First-principles data

- FeNbP(100) slab [Pnma], top layer a half layer of Nb, then Nb: r²SCAN WF 3.71 eV
- Zr3Zn [Pm-3n], (100) surface, ending in Zr2Zn over Zr: r²SCAN WF 3.96 eV
- AlHfAu₂(111) slab [Fm3̄m], top layer Al, then Au: r²SCAN WF 4.68 eV
- AlNi₂O₄(110) slab [Fd3̄m], top layer a half layer of NiO₂, then NiAlO₂: r²SCAN WF 6.20 eV
- In₄Mg₇Ba₃(001) slab [C2/m], top layer a half layer of Mg, then Mg and Mg: r²SCAN WF 3.24 eV
- CuAl2-type In₂Ag(110) slab, top layer In, then 2 Ag: r²SCAN WF 4.11 eV
- Sc4Ir7Ge6 [Im-3m], (111) surface, ending in Ir over 3 Ge: r²SCAN WF 4.61 eV
- Ga₆Mn₂Hf₃(011) slab [Pmmn], top layer 2 Mn, then Ga and HfGa: r²SCAN WF 4.15 eV